DFT results

V₇S₁₅ (space group P1̄) by r2SCAN+rVV10 (remark: the magnetic order is undecided) => net magnetic moment μ 0.59 Bohr magnetons per atom